Computed values

- CdHg2S3 (space group Cc), (010) surface, 12.4 Å film: HSE electron affinity (EA) 4.64 eV